Simulation summary

* I2LaLi [P-6m2, no. 187]: DFT-PBEsol electron-phonon resistivity at 300 K along the direction of highest conductivity 35.44 uOhm cm, resistivity anisotropy ρ_max/ρ_min 58.30, ρ_ph(77 K) from Ziman's resistivity formula 10.99 uOhm cm, phonon-limited (1/ρ)(dρ/dT) at T = 300 K 0.344 % per K, Drude relaxation time at 300 K 26.8 fs, DFT-PBEsol intraband plasma frequency 1.86 eV
* Al2Ge2La [P-3m1, no. 164]: DFT-PBEsol electron-phonon resistivity at 300 K along the direction of highest conductivity 15.95 uOhm cm, resistivity anisotropy ρ_max/ρ_min 5.15, square-wire resistivity ρ (w = 8 nm, T = 300 K) 27.3 uOhm cm
* PdPtSn2 [P-3m1, no. 164]: DFT-PBEsol electron-phonon resistivity at 300 K along the direction of highest conductivity 6.83 uOhm cm, resistivity anisotropy ρ_max/ρ_min 2.64, ρ_ph(77 K) from Ziman's resistivity formula 1.77 uOhm cm, phonon-limited (1/ρ)(dρ/dT) at T = 300 K 0.35 % per K, Drude relaxation time at 300 K 11.1 fs, DFT-PBEsol intraband plasma frequency 7.14 eV
* Al2CaSi2 [P-3m1, no. 164]: DFT-PBEsol electron-phonon resistivity at 300 K along the direction of highest conductivity 31.39 uOhm cm, resistivity anisotropy ρ_max/ρ_min 1.90, ρ_ph(77 K) from Ziman's resistivity formula 4.48 uOhm cm, phonon-limited (1/ρ)(dρ/dT) at T = 300 K 0.39 % per K, Drude relaxation time at 300 K 22.8 fs, DFT-PBEsol intraband plasma frequency 2.40 eV
* Rh2TaSn [I4/mmm]: DFT-PBEsol electron-phonon resistivity at 300 K along the direction of highest conductivity 60.10 uOhm cm, resistivity anisotropy ρ_max/ρ_min 1.36, ρ_ph(77 K) from Ziman's resistivity formula 14.70 uOhm cm, phonon-limited (1/ρ)(dρ/dT) at T = 300 K 0.346 % per K, Drude relaxation time at 300 K 4.2 fs, DFT-PBEsol intraband plasma frequency 4.00 eV
* IrCuBe2 [P4/mmm]: DFT-PBEsol electron-phonon resistivity at 300 K along the direction of highest conductivity 6.35 uOhm cm, resistivity anisotropy ρ_max/ρ_min 1.29, ρ_ph(77 K) from Ziman's resistivity formula 0.85 uOhm cm, phonon-limited (1/ρ)(dρ/dT) at T = 300 K 0.419 % per K, Drude relaxation time at 300 K 17.9 fs, DFT-PBEsol intraband plasma frequency 6.31 eV
* C6KPtSb2 [P3m1, no. 156]: DFT-PBEsol electron-phonon resistivity at 300 K along the direction of highest conductivity 16.37 uOhm cm, resistivity anisotropy ρ_max/ρ_min 91.76, ρ_ph(77 K) from Ziman's resistivity formula 4.89 uOhm cm, phonon-limited (1/ρ)(dρ/dT) at T = 300 K 0.369 % per K, Drude relaxation time at 300 K 22.9 fs, DFT-PBEsol intraband plasma frequency 2.96 eV
* AlLi2Mg [F-43m, no. 216]: DFT-PBEsol electron-phonon resistivity at 300 K along the direction of highest conductivity 7.93 uOhm cm, resistivity anisotropy ρ_max/ρ_min 1.00, ρ_ph(77 K) from Ziman's resistivity formula 0.90 uOhm cm, phonon-limited (1/ρ)(dρ/dT) at T = 300 K 0.39 % per K, Drude relaxation time at 300 K 16.1 fs, DFT-PBEsol intraband plasma frequency 6.19 eV
* GeNi2Sr [P6_3/mmc, no. 194]: DFT-PBEsol electron-phonon resistivity at 300 K along the direction of highest conductivity 7.71 uOhm cm, resistivity anisotropy ρ_max/ρ_min 13.67, ρ_ph(77 K) from Ziman's resistivity formula 1.94 uOhm cm, phonon-limited (1/ρ)(dρ/dT) at T = 300 K 0.355 % per K, Drude relaxation time at 300 K 15.2 fs, DFT-PBEsol intraband plasma frequency 5.37 eV
* H2LiPt [P4/mmm, no. 123]: DFT-PBEsol electron-phonon resistivity at 300 K along the direction of highest conductivity 4.21 uOhm cm, resistivity anisotropy ρ_max/ρ_min 2.71, ρ_ph(77 K) from Ziman's resistivity formula 0.30 uOhm cm, phonon-limited (1/ρ)(dρ/dT) at T = 300 K 0.524 % per K, Drude relaxation time at 300 K 14.6 fs, DFT-PBEsol intraband plasma frequency 7.92 eV
* CuSi3Y2 [Imm2, no. 44]: DFT-PBEsol electron-phonon resistivity at 300 K along the direction of highest conductivity 19.83 uOhm cm, resistivity anisotropy ρ_max/ρ_min 1.69, ρ_ph(77 K) from Ziman's resistivity formula 2.85 uOhm cm, phonon-limited (1/ρ)(dρ/dT) at T = 300 K 0.39 % per K, Drude relaxation time at 300 K 13.9 fs, DFT-PBEsol intraband plasma frequency 3.88 eV
* ScIr2Al [Fm-3m]: DFT-PBEsol electron-phonon resistivity at 300 K along the direction of highest conductivity 6.94 uOhm cm, resistivity anisotropy ρ_max/ρ_min 1.00, ρ_ph(77 K) from Ziman's resistivity formula 0.97 uOhm cm, phonon-limited (1/ρ)(dρ/dT) at T = 300 K 0.39 % per K, Drude relaxation time at 300 K 227.6 fs, DFT-PBEsol intraband plasma frequency 1.76 eV
* Si6Tc2Ti [I4/mmm, no. 139]: DFT (r2SCAN) electron-phonon resistivity at 300 K along the direction of highest conductivity 54.28 uOhm cm, resistivity anisotropy ρ_max/ρ_min 1.05, Ziman resistivity ρ_e-ph at T = 77 K (r²SCAN) 6.26 uOhm cm, temperature coefficient of resistivity (TCR) due to electron-phonon scattering at 300 K, calculated with r2SCAN 0.396 % per K, Drude mean free time of electrons at 300 K from the r2SCAN functional 5.9 fs, ħω_p (r²SCAN) 3.84 eV
* Cd2CsSb2 [I4/mmm, no. 139]: DFT-PBEsol electron-phonon resistivity at 300 K along the direction of highest conductivity 42.96 uOhm cm, resistivity anisotropy ρ_max/ρ_min 8.00, ρ_ph(77 K) from Ziman's resistivity formula 14.42 uOhm cm, phonon-limited (1/ρ)(dρ/dT) at T = 300 K 0.34 % per K, Drude relaxation time at 300 K 8.2 fs, DFT-PBEsol intraband plasma frequency 3.14 eV
* AuCu3-type Ga3Lu: DFT-PBEsol electron-phonon resistivity at 300 K along the direction of highest conductivity 11.61 uOhm cm, resistivity anisotropy ρ_max/ρ_min 1.00, ρ_ph(77 K) from Ziman's resistivity formula 2.12 uOhm cm, phonon-limited (1/ρ)(dρ/dT) at T = 300 K 0.35 % per K, Drude relaxation time at 300 K 7.8 fs, DFT-PBEsol intraband plasma frequency 7.35 eV
* Ba2Pd [R-3m, no. 166]: DFT (r2SCAN) electron-phonon resistivity at 300 K along the direction of highest conductivity 25.16 uOhm cm, resistivity anisotropy ρ_max/ρ_min 1.19, Ziman resistivity ρ_e-ph at T = 77 K (r²SCAN) 6.24 uOhm cm, temperature coefficient of resistivity (TCR) due to electron-phonon scattering at 300 K, calculated with r2SCAN 0.338 % per K, Drude mean free time of electrons at 300 K from the r2SCAN functional 32.8 fs, ħω_p (r²SCAN) 2.37 eV